Formula, Symmetry, System, Method, Remark, Axial ⁶¹Ni hyperfine coupling b (A∥ = a + 2b) [MHz]
4H-SiC, P63mc, "Ni on Si's site, 4H polytype, charge -1, spin 3/2, on the hexagonal site of Si, about C3v symmetry, nucleus: Ni with 4 C at 1.97 to 1.99 Å, part of the defect and with the most spin", PBEsol on HSE06 geometries, "transition-metal guests' couplings missed their lab check; the orbital term is left out, and may be large", 0.36
diamond cubic Si, Fd-3m, "Ni on Si's site, charge -1, spin 1/2, about Cs symmetry, nucleus: Ni with 4 Si at 2.23 to 2.27 Å, part of the defect and with the most spin", DD-PBE0 on HSE06 geometries, "transition-metal guests' couplings missed their lab check; not the lowest state that a search found; the ground state is unsure; the orbital term is left out, and may be large", 28.5
monoclinic HfO2, P21/c, "Ni on Hf's site, charge +2, spin 1, about C1 symmetry, nucleus: Ni with 6 O at 1.84 to 2.01 Å, part of the defect, 1.94 Å from the atom with the most spin", DFT-HSE06, "transition-metal guests' couplings missed their lab check; a lower, rearranged state exists; the orbital term is left out, and may be large", 0.70
wurtzite GaN, -, "Ni_i center, charge +1, spin 1/2, about Cs symmetry, nucleus: Ni with 3 N at 1.92 to 1.98 Å and 6 Ga at 2.31 to 2.46 Å, part of the defect and with the most spin", DD-PBE0 on HSE06 geometries, "transition-metal guests' couplings missed their lab check; the orbital term is left out, and may be large", 79.3